Ga5NAs4 (Imm2), (100) surface, 7.7 Å film
functional: BEEF-vdW
E$_{vac}$ − E$_{VBM}$: 5.44 eV